| compound | symmetry | theory | hole effective mass (harmonic mean over directions) [m_0] |
|---|---|---|---|
| CaCd₂S₃ | No. 12 | WC | 0.475 |